First-principles data

crystal & space group & case & theory & remark & result \\
\hline
TiSi₂ & Cmcm, no. 63 & Ga incorporated on the Ti sublattice & DFT-r2SCAN & not checked against measurements & heat of solution of gallium (references: bulk Ga and bulk Ti) 4.96 eV \\
hydroxylated α-cristobalite SiO₂(101) (single silanols, 4.9 OH/nm²) & - & band of the Si-O stretch of OH bonded to Si (one mode per cell) at the reacting site before the step O-HfCl(OH)2* + H2O → O-Hf(OH)3* + HCl (earlier: HfCl4 binds at O-H and loses Cl as HCl, then H2O replaces the grafted group's Cl with OH, releasing HCl (twice)), 1.6 nm² surface cell & rev-vdW-DF2 & not checked against measurements & IIR per cell (E ⊥ surface) 49 km/mol \\
4H-SiC & P6₃mc, no. 186 & La incorporated on the C sublattice, 4H crystal, +3 charged defect, La relaxes away from the C h-site & r2SCAN + T-matrix & not checked against measurements; the defect's scattering is probably a little low; a charged defect's resonance can depend on the cell's size & lowest resonant phonon-scattering frequency, sharp or broad, from the scattering phase shifts 2.8 THz \\
Ni monomer at a close-packed step on Ir(100) & - & - & transition-state theory on PBEsol with r2SCAN+rVV10's prefactor & the same calculation in r2SCAN+rVV10 missed its lab check on barriers; functionals disagree on its spin & step-down hop rate per path at 25 °C 4.1e-08 s⁻¹; step-down hop rate per path at 100 °C 0.00044 s⁻¹; step-down hop rate per path at 250 °C 17 s⁻¹; step-down hop rate per path at 400 °C 5900 s⁻¹ \\
a single Mn adatom on bare WC(0001), ending in W & - & - & transition-state theory on rev-vdW-DF2 with r2SCAN+rVV10's prefactor & the same calculation in r2SCAN+rVV10 missed its lab check on barriers; functionals disagree on its spin & single-path hopping rate in the most favourable direction at 25 °C 4.5e+08 s⁻¹; single-path hopping rate in the most favourable direction at 100 °C 2.2e+09 s⁻¹; single-path hopping rate in the most favourable direction at 250 °C 1.4e+10 s⁻¹; single-path hopping rate in the most favourable direction at 400 °C 3.7e+10 s⁻¹ \\
wurtzite ZnO & P63mc & Mo on Zn's site, charge +2, spin 1, about C3v symmetry, nucleus: Zn with 4 O at 1.92 to 2.13 Å, 3.05 Å from the atom with the most spin, mean of 3 alike & DFT-HSE06 & the isotropic part lacks core polarization & smallest-magnitude principal value of the ⁶⁷Zn hyperfine tensor 9.44 MHz; intermediate-magnitude principal value of the ⁶⁷Zn hyperfine tensor 9.60 MHz; ⁶⁷Zn A-tensor principal value (largest by magnitude) 10.2 MHz \\
the reaction SiHCl3* → SiHCl2* + Cl* on Si-terminated CoSi2(111) precovered with 1.8 PF3 per nm² & - & 1.12 nm² cell & r2SCAN+rVV10//rev-vdW-DF2 & the same calculation in rev-vdW-DF2 missed its lab check on clean surfaces' barriers & transition-state energy relative to the adsorbed reactant 1.24 eV; Ea of the reverse step, with the products adsorbed apart as the reference 1.97 eV; TS energy vs. gas-phase reactant 0.75 eV; ΔETS relative to the clean surface (gas-phase reference for both) 0.16 eV \\
2H-AlN & - & complex of Ge incorporated on the Al sublattice and Ti incorporated on the Al sublattice, charge +1, spin 1/2, about Cs symmetry, nucleus: Ge with 4 N at 1.86 to 1.89 Å, part of the defect, 3.24 Å from the atom with the most spin & DFT-HSE06 & the isotropic part lacks core polarization & isotropic hyperfine coupling A_iso of the ⁷³Ge nucleus -19.0 MHz; ⁷³Ge anisotropic hf coupling A_aniso (A∥ = A_iso + 2A_aniso) -0.78 MHz \\
tetragonal SrTiO₃ & I4/mcm, no. 140 & Ru incorporated on the Ti sublattice, net spin moment: 3 μB for charge +1, 2 μB for charge 0 & HISS & depends on the cell's size; may include a distortion of the host itself & ΔQ in the one-dimensional configuration coordinate diagram (+1/0) 1.43 amu^½ Å; maximum atomic displacement between charge states +1 and 0 0.10 angstrom \\
elementary step (CH₃)₃CNH₂* → CH₃C(CH₂)(CH₃)NH₂* + H* on (CH₃)₃CN-covered Mo(110) with 2.9 preadsorbed (CH₃)₃CN per nm² & - & supercell area of 1.75 nm² & rev-vdW-DF2 & this method missed its lab check on clean surfaces' barriers; the clean surface's cell may differ in width & ΔETS relative to the clean surface (gas-phase reference for both) 1.08 eV \\
amorphous mixed oxide of indium, gallium and zinc in the atomic proportions 2:1:2 & - & Ga atom (bonded to 5 O; to 4 O without the defect; 3.01 Å from the defect) at an O vacancy (charge +2; the missing O was bonded to 2 In, 1 Ga and 1 Zn; nearest metals Ga at 2.1 Å, Zn at 2.4 Å, In at 2.4 Å, In at 2.7 Å and Ga at 3.0 Å) & DFT-r2SCAN & such values missed their lab check; a learned potential made the glass; includes a lasting rearrangement of the glass & ⁷¹Ga quadrupole coupling C_Q (eQV_zz/h) -13.3 MHz; asymmetry parameter η of the electric field gradient tensor 0.57 \\
hydroxyl-terminated monoclinic HfO₂(1̄11) with 2.3 terminal and 2.3 bridged OH per nm² & - & band of the symmetric C-H stretch of CH3 bonded to In (2 modes per cell) at the reacting site after the step O-H* + InMe3 → O-InMe2* + CH4, 1.3 nm² surface cell & DFT-PBEsol & another conformer than in r2SCAN+rVV10; the product may have lower forms & mean internuclear distance r of the bonds taking part in the stretch 1.102 angstrom \\
reaction Si₃H₈* → SiH₃SiHSiH₃* + H* on Si-terminated tetragonal MoSi₂(112) precovered with 2.4 (CH₃)₃CN per nm² & - & supercell area of 1.65 nm² & r2SCAN+rVV10//rev-vdW-DF2 & the same calculation in rev-vdW-DF2 missed its lab check on clean surfaces' barriers; the layer rearranges into a higher form than its reference, and a lower one may exist; the barrier may be too low, as DFT didn't follow the whole path & Ea of the reverse step, with the products adsorbed apart as the reference 1.88 eV \\
RhCl_ads on rhodium (100) & - & - & r2SCAN+rVV10//rev-vdW-DF2 & the same calculation in rev-vdW-DF2 missed its lab check & formation energy relative to Rh(s), HCl(g) and H₂(g) -0.58 eV \\
gaseous SbH2(SMe) & - & name: dihydrido(methanethiolato)antimony & binary-encounter-Bethe (BEB) theory on G0W0 levels//ωB97X-D3(BJ) & not checked against measurements & Maxwellian EII rate coefficient at kT_e = 2 eV 6.3e-16 m³/s; Maxwellian EII rate coefficient at kT_e = 3 eV 4.4e-15 m³/s; Maxwellian EII rate coefficient at kT_e = 5 eV 2.5e-14 m³/s; Maxwellian EII rate coefficient at kT_e = 10 eV 1.1e-13 m³/s \\
gaseous NiMe2(tmeda) & - & name: dimethyl(tetramethylethylenediamine)nickel & binary-encounter-Bethe (BEB) theory on G0W0 levels//ωB97X-D3(BJ) & not checked against measurements & 50 eV total electron ionisation (EI) cross-section 33.2 Å²; 70 eV total electron ionisation (EI) cross-section 35.4 Å²; 100 eV total electron ionisation (EI) cross-section 35.0 Å²; 200 eV total electron ionisation (EI) cross-section 28.7 Å²; 500 eV total electron ionisation (EI) cross-section 17.6 Å²; 1000 eV total electron ionisation (EI) cross-section 10.9 Å² \\